Computed values

We ran r2SCAN on a pair made of a missing tungsten atom and phosphorus on the selenium site (v_{W}–P_{Se}) in 2H-tungsten diselenide (2H polytype, at the measured lattice, charge -2, C1 but nearly Cs symmetry) (remark: the ground state's spin is unsure; may depend on the cell's size and k-points) and found that its P-Se bond distance at the defect site is 2.312 angstrom and its total spin magnetic moment is 1 Bohr magnetons.